Simulation summary

CrPd6In in P4/mmm, +1% uniaxial strain along [100]
functional: PBEsol
c-axis lattice parameter: 7.803 Å
ρ_calc: 11.21 g cm⁻³
average nearest-neighbour interatomic distance: 2.708 Å
shortest Cr–X distance (X in the first shell): 2.687 Å
longest Cr bond length in the first coordination shell: 2.765 Å
strain averaged over the two transverse directions: -0.408 %

CaLaGdCu6 in P-6m2
functional: HSE06
D(E) averaged from about 0.4 eV below to about 0.4 eV above EF: 0.488 states/eV per atom
spin polarisation near the Fermi level: 5.02 %
largest on-site spin moment: 7.231 Bohr magnetons

Ba2LaNbO6 in C2/m, [010] axis strained by +3%, remaining dimensions unchanged
functional: HSE06
average nearest-neighbour interatomic distance: 2.183 Å
shortest Nb–X distance (X in the first shell): 1.994 Å
longest Nb bond length in the first coordination shell: 2.013 Å

MgAl10O16 in R3m, +0.8% uniaxial strain parallel to [1-100]
functional: HSE06
unit-cell edge length a: 5.685 Å
c-axis lattice parameter: 27.07 Å
ρ_calc: 3.636 g cm⁻³
average nearest-neighbour interatomic distance: 1.816 Å
shortest Al–X distance (X in the first shell): 1.748 Å
longest Al bond length in the first coordination shell: 2.027 Å

InAu2Sb3 in Imm2
functional: PET-OMat-S (machine-learned potential)
remark: without LO-TO splitting
highest Γ-point phonon frequency: 155 1/cm

Mg2LaZnAs3 in P63/mmc
functional: PBEsol
volume: 24 Å³/atom

Mg3Pt4Ga in P4/mmm
functional: r²SCAN
bulk modulus B: 147 GPa

titanium orthosilicate (TiSiO4) in I41/a, +1.5% uniaxial strain parallel to [110]
functional: GW (G0W0@r2SCAN)
theoretical direct band gap: 4.131 eV

Hf3TiC2S2 in P3m1
functional: LDA
D(E) averaged from about 0.4 eV below to about 0.4 eV above EF: 0.236 states/eV per atom

Mn5FeCo4 in P4/mmm
functional: SevenNet-l3i5 (machine-learned potential)
lowest q = 0 optical phonon frequency ν_opt (minus sign if imaginary): 95.61 1/cm

Pd4CuNiIn6 in I4/mmm
functional: PBEsol
elastic stiffness constant C33: 154.6 GPa
elastic stiffness constant C44: 56.57 GPa
Poisson's ratio νH in the Hill approximation: 0.382
polycrystalline P-wave velocity: 4.137 km s⁻¹
vt (polycrystal): 1.811 km s⁻¹
Debye temperature derived from elastic moduli: 238.6 K

HMgOF in Pmn21
functional: r2SCAN-L
remark: doubtful: it includes the strain energy of another functional's geometry
E_form: -2.5 eV atom⁻¹

B2 barium sulphide, at 6 GPa
functional: HLE17
theoretical direct band gap: 2.198 eV
expt.: BaS (NaCl structure, Fm-3m) at ambient pressure: smallest direct gap = 3.94 eV (2 K, at X)

MoNi3 in Pm-3n
functional: LDA
theoretical bandgap energy: 0.0 eV

PdTlSe in C2/m
functional: PET-OMat-S (machine-learned potential)
E_form: -0.4 eV atom⁻¹

TiMnPt2 in P4/mmm, constrained to the ZrMnPt2 lattice
functional: WC
D(E) averaged from about 0.2 eV below to about 0.2 eV above EF: 0.695 states/eV per atom
mean magnitude of the group velocity on the Fermi surface: 3.261 10⁵ m/s
spin polarisation near the Fermi level: -76.42 %
largest on-site spin moment: 3.148 Bohr magnetons
MAE per atom (> 0 for easy axis): 0.484 meV per atom
uniaxial magnetocrystalline anisotropy constant Ku (positive for easy axis): 4.973 MJ/m³

L12 Pt3Ge
functional: PBEsol
E_form: -0.3 eV atom⁻¹

CoPd4Zn in P4/mmm, at 6 GPa
functional: LDA
volume: 13 Å³/atom

MnPt6In in P4/mmm, +1.8% shear, axes [110] and [001]
functional: PBEsol
D(E) averaged from about 0.2 eV below to about 0.2 eV above EF: 0.766 states/eV per atom
spin polarisation near the Fermi level: 14.99 %
largest on-site spin moment: 3.622 Bohr magnetons
strain-induced change in total energy: 1.434 meV per atom
stress in shear: 1.685 GPa

In4SbAs3Si4S4 in R3m
functional: MS0
D(E) averaged from about 0.4 eV below to about 0.4 eV above EF: 0.058 states/eV per atom

karrooite (magnesium dititanate) in Cmcm
functional: HSE06+BSE
Eb^exc of the direct-exciton ground state: 0.729 eV
lowest bright exciton energy: 4.012 eV
n(589 nm) with excitonic effects: 2.245
expt.: refractive index = 2.23 (at 589 nm, greatest principal value)

Zr3TaGa2 in P-3m1
functional: TPSS
D(E) averaged from about 0.2 eV below to about 0.2 eV above EF: 0.791 states/eV per atom

strontium hafnium selenide (SrHfSe3) in Amm2
functional: r²SCAN
theoretical direct band gap: 1.251 eV

Cr8Ir in I4/mmm, -1.5% uniaxial strain parallel to [001]
functional: r²SCAN
strain averaged over the two transverse directions: 0.379 %